{"compound": "cubic zinc-blende AlN with 25% of the cations substituted by Zn and 8.33% by W", "system": "stress-free, one quasi-random Al32Zn12W4N48 cell", "method": "HSE06 on r2SCAN+rVV10 geometries", "remark": "not checked against measurements", "highest filled level relative to the wurtzite phase's (aligned at the anions) [eV]": -0.38, "lowest empty level relative to the wurtzite phase's (aligned at the anions) [eV]": 0.52}
{"compound": "scandium-doped GaN, hexagonal BN-like polymorph with planarity enforced, 58.3% cation-site doping", "system": "stress-free, one quasi-random Sc28Ga20N48 cell", "method": "HSE06 on r2SCAN+rVV10 geometries", "remark": "not checked against measurements", "highest filled level relative to the wurtzite phase's (aligned at the anions) [eV]": 0.58, "lowest empty level relative to the wurtzite phase's (aligned at the anions) [eV]": -0.44}